DFT results

RuNi2Si6 (I4/mmm) by SevenNet-l3i5 (machine-learned potential) -> bulk modulus 172 GPa
RhCu3Al8 (C2) by r2SCAN -> N(E) within ~0.4 eV of EF 0.337 states/eV per atom
Mg3Be3Zn2S8 (C2/m), at 2 GPa by PBE -> maximum distance from Mg to its first-shell neighbors 2.928 angstrom, volume change -4.406 %
CoPtCu (P3m1, trigonal) by WC -> N(E) within ~0.2 eV of EF 0.917 states/eV per atom, Fermi-surface average of vF 3.731 10⁵ m/s, spin polarisation near the Fermi level -62.02 %, maximum local spin moment 1.758 μ_B
TaVO5 (P21/m), +3.6% shear strain between [100] and [010] by optB88-vdW (remark: doubtful: the cells may differ in a second way, such as a distortion that only some of them made, so their differences needn't come from the stated change) -> theoretical electronic band gap 1.84 eV
CsCl-type cesium auride by PBE+D3 -> theoretical smallest direct gap 1.792 eV
MnCoPtPd (Pmm2, orthorhombic), ε = -1.5% along [100], all other strain components zero by PET-OMat-S (machine-learned potential) -> energy relative to the unstrained structure 2.743 meV/atom, uniaxial tensile stress (negative in compression) -4.166 GPa
La₂Lu₂N₃F₃ (Pm, monoclinic), (001)-plane biaxial strain: -2% by PBEsol -> directionally averaged hole effective mass (harmonic mean) 1.105 m_e, energy relative to the unstrained structure 7.038 meV/atom, average in-plane stress (σxx + σyy)/2 (tensile > 0) -3.475 GPa
diamond (carbon) by PBE+D4 -> mean electronic dielectric constant ε∞ 5.831, long-wavelength refractive index n∞ averaged over polarisation directions 2.415, birefringence n∥ − n⊥ relative to the optic axis 0.000; vs experiment: electronic permittivity = 5.7 (diamond), refractive index = 2.4 (diamond, optical); C (graphite, P63/mmc): size of the birefringence = 0.5 (single crystal)
ZnBi2MnO6 (R3) by PBE+U -> average volume per atom 12.6 Å³ per atom
MgHgBi (F4̄3m, cubic) by PBEsol (remark: without LO-TO splitting) -> top zone-centre optical mode 133 cm⁻¹
Al3PAsSb (Cm) by HSE06@PBE -> theoretical electronic band gap 1.47 eV